corundum (Al₂O₃), Cr atom occupying an Al lattice site (Cr_Al), charge 0, spin 3/2, about C3 symmetry, nucleus: Al with 6 O at 1.85 to 1.97 Å, 2.8 Å from the atom with the most spin, mean of 3 alike
functional: PBEsol on HSE06 geometries
remark: the isotropic part lacks core polarization
a_iso(²⁷Al): 4.79 MHz
b(²⁷Al) = (A∥ − A_iso)/2: 0.91 MHz